| crystal | space group | case | theory | remark | result |
|---|---|---|---|---|---|
| (11-20) SrRu2O6 surface | P-31m | 10.5 Å film | optB86b-vdW | - | WF 5.20 eV |
| HfPd2Ag | P4/mmm | - | HSE12s | - | density of states within about 0.2 eV of the Fermi energy 0.260 states/eV per atom; average Fermi velocity 8.279 10⁵ m/s |
| CuGa2Te4 | P-42m | iodine incorporated on the tellurium sublattice, 1 in 16 | hybrid DFT (HSE06) | doubtful: it includes the strain energy of another functional's geometry | substitutional energy -0.53 eV |
| (100) Au5BiS4 surface | P-1 | 8.1 Å film | DFT-PBEsol | - | EA 4.45 eV |
| Pt5Se9Te | Cm | - | BEEF-vdW | doubtful: it includes the strain energy of another functional's geometry | E_form -0.31 eV/atom |
| In4Ga2Te3Se3 | P3m1 | Bi substituting for Te (site 3 of 3), 1 in 9 | SOGGA | doubtful: it includes the strain energy of another functional's geometry | substitutional energy 1.20 eV |
| BaCu2SnSe4 | Ama2 | Ga substituting for Sn, 1 in 4 | hybrid DFT (HSE06) | doubtful: it includes the strain energy of another functional's geometry | substitutional energy 0.10 eV |
| (010) TaPt2 surface | Immm | 9.8 Å film | hybrid DFT (HSE06) | doubtful: it includes the strain energy of another functional's geometry | surface formation energy 3.15 J m⁻² |
| Sr2PbF6 | Immm | - | AM05 | doubtful: it includes the strain energy of another functional's geometry | E_form -3.34 eV/atom |
| W2AlGe3 | Amm2 | - | DFT (r2SCAN) | - | E_form 0.03 eV/atom |
| Co2N | Pbcn | neutral Co-on-N antisite, 24-atom cell | DFT (r2SCAN) | doubtful | density of states within about 0.4 eV of the Fermi energy 0.802 states/eV per atom; spin polarisation near the Fermi level -28.42 %; net spin magnetization integrated over the cell 9.29 μB; maximum atom-resolved spin moment 1.867 μB |
| (110) FeRh5Pt4 surface | P4/mmm | 7.7 Å film | DFT (r2SCAN) | not the ground state; doubtful | WF 5.23 eV |
| Mn2Fe4GeGa | Amm2 | - | DFT (LDA) | - | density of states within about 0.4 eV of the Fermi energy 1.009 states/eV per atom; spin polarisation near the Fermi level 1.26 %; maximum atom-resolved spin moment 1.742 μB |
| CsLiI2 | P4/nmm | neutral missing lithium atom, 64-atom cell | DFT (r2SCAN) | - | average outward displacement of the defect's nearest neighbors 0.087 Å; largest atomic shift in the host crystal 0.146 Å |
| Mg2NH | Fd-3m | - | mBJ | - | computed band-gap energy 1.85 eV |
| (001) Pd3AuCu surface | C2/c | 8.9 Å film | LDA (VWN) | doubtful: it includes the strain energy of another functional's geometry | surface formation energy 1.72 J m⁻² |
| Li2CaBr4 | C2/m | - | hybrid DFT (HSE06) | - | closest atom–atom distance 2.491 Å |
| VPdNi4 | F-43m | Au substituting for Pd, 1 in 4 | DFT (r2SCAN) | - | substitutional energy 0.26 eV |
| Mg5CrSi6O18 | Imm2 | close pair | r2SCAN+rVV10 | - | net spin magnetization integrated over the cell 8 μB; maximum atom-resolved spin moment 3.302 μB |
| La2Ni3AgSi4 | P-4m2 | neutral antisite silver on the silicon sublattice (site 1 of 3), 30-atom cell, from the pure elements | SevenNet-l3i5 (machine-learned potential) | - | formation energy 1.51 eV |
| Fe3Co2Ni3 | P3m1 | - | HISS | doubtful: the cell isn't fully relaxed | density of states within about 0.4 eV of the Fermi energy 0.424 states/eV per atom; spin polarisation near the Fermi level -46.72 %; maximum atom-resolved spin moment 3.440 μB |
| Ca3Ag2Al9 | C2/m | - | DFT-PBEsol | - | density of states within about 0.4 eV of the Fermi energy 0.272 states/eV per atom |
| CoNi5 | P4/mmm | - | BLYP | - | net spin moment 0.78 Bohr magnetons per atom |
| TiMo2RuN4 | P-3m1 | - | DFT-PBEsol | - | E_form -0.62 eV/atom |